Task: estimate the DFT (r2SCAN) result for Ge substituting for Co in L12 TiCo3 [Pm-3m] (1 in 24) (remark: doubtful: the cells may differ in a second way, such as a distortion that only some of them made, so their differences needn't come from the stated change).
Answer: density of states N(E) averaged over approximately E$_{F}$ ± 0.4 eV 0.651 states/eV per atom, spin polarization P close to the Fermi level -76.02 %, total spin magnetic moment of the cell 18.33 μB and maximum atom-resolved spin moment 1.976 μB

Q: What does mBEEF give for a (1 1 0) slab of L10 FeNi (5.2 Å slab)?
A: The work function φ is 4.7 eV.

Q: What does DFT (r2SCAN) give for the neutral Mn$_{\mathrm{Hf}}$ defect (20-fold site) in Hf$_{3}$Cr$_{2}$Mn$_{7}$ [C2/m] (36 atoms per supercell) (remark: doubtful: the cell may not be fully relaxed)?
A: The total spin magnetic moment of the cell is 44.16 μB and the maximum atom-resolved spin moment is 4.162 μB.

Task: estimate the DFT (r2SCAN) result for the Ge$_{\mathrm{Si}}$ defect in Hf$_{3}$Si [Pm-3n] (25% Ge doping).
Answer: density of states N(E) averaged over approximately E$_{F}$ ± 0.4 eV 0.986 states/eV per atom